Calculated properties

compound  symmetry  theory  mass density [g/cc]  cohesive energy (E_coh) [eV/atom]  observed
MgGeP2  I-42d, #122  r2SCAN  2.99  3.49  MgGeP2 (sphalerite, F-43m): density = 2.92 g/cm³ (298 K, X-ray)